Calculated properties

Sc6CuP2 (space group P-62m) was studied in PET-OMat-S (machine-learned potential), where its bulk modulus B_0 equals 83 GPa.
Within PET-MAD-S 1.6 (machine-learned potential), CdBeSSe (space group P-4m2) is found to have a bulk modulus B_0 of 68 GPa.
Within PBEsol+D3(BJ)-ATM, Na2YScTe4 (space group P2/m) is found to have a bulk modulus B_0 of 39 GPa.
MgRuGa (space group Pmmm) was studied in SevenNet-l3i5 (machine-learned potential), where its bulk modulus B_0 equals 94 GPa.